First-principles data

| crystal | case | theory | remark | thermochemical threshold energy at 0 K [eV] |
|---|---|---|---|---|
| gas-phase dissociative electron attachment e⁻ + IrCp(vtms) → Ir(vtms) + Cp⁻ | vtms: vinyltrimethylsilane | PBE0-D3(BJ)//ωB97X-D3(BJ) | not checked against measurements | 2.54 |